formula & space group & system & theory & CBM effective mass [m0] \\
\hline
ScGaO3 & R-3 & on the lattice of InGaO3 & DFT-LDA & 0.50 \\